| Formula | Space group | System | Method | Remark | Calculated bandgap energy [eV] | observed |
|---|---|---|---|---|---|---|
| In2AlSb3 | P3m1 | - | HSE06 | - | 0.8 | - |
| Sn2Ge2SSe3 | Pm | - | HSE06 | - | 1.1 | - |
| ZrW2Mo2C5 | P3m1 | on the lattice of TaW2Mo2C5 | HSE06 | - | 0.0 | - |
| Pb4SSe2Te | R3m | +1.5% biaxial strain in the (11-20) plane | r2SCANh | - | 1.1 | - |
| InS | C2/m | - | MS-B86bl | - | 1.1 | InS (orthorhombic, Pnnm): band gap = 1.9 eV |
| tolovkite (IrSbS) | - | - | DD-r2SCANH | - | 2.1 | - |
| In2ZrH6 | P-3m1 | - | HSE06 | - | 0.0 | - |
| Sc3Al2GaN6 | P3m1 | - | rev-vdW-DF2 | - | 2.6 | - |
| CsRb2PF6 | R3 | - | WC | - | 4.6 | - |
| GeSi5 | I-4m2 | - | QSGW | - | 1.2 | - |
| B4P3N | Imm2 | +3% biaxial strain in the (010) plane | evGW@r2SCAN | - | 1.2 | - |
| antiperovskite Mg3NBi | - | at 5 GPa | LDA | - | 0.8 | - |
| In2Ga2PSb3 | Cm | at 3 GPa | HSE06 | - | 0.9 | - |
| InTaSe4 | P2/c | +1% uniaxial strain along [100] | mBEEF | - | 0.0 | - |
| Ba3Mg2As4 | C2/m | - | HSE06 | - | 0.2 | - |
| C5Ge4Si3 | P3m1 | - | vdW-DF-cx | - | 0.0 | - |
| Sb2SeSTe | Cc | - | PBEsol | - | 0.4 | - |
| Ga4NAs2Sb | I-42m | - | HSE06 | - | 1.0 | - |
| hexagonal MnCoGe | P63/mmc | +3% uniaxial strain along [11-20], other dimensions held | PBEsol | - | 0.0 | - |
| KSc2BiO6 | R3 | at 8 GPa | r2SCAN+D3(BJ) | - | 1.9 | - |
| LaAuO2 | R-3m | +0.5% biaxial strain in the (0001) plane | HSE06 | - | 3.7 | - |
| Co2FeAl | Fm-3m | -3% biaxial strain in the (001) plane | HISS | - | 0.0 | - |
| ordered Mg0.5Hg0.5S | R-3m | - | GW (G0W0 from r2SCAN) | - | 3.2 | - |
| Ta2Se5 | C2/c | - | PBE0-1/3 | doubtful | 1.2 | - |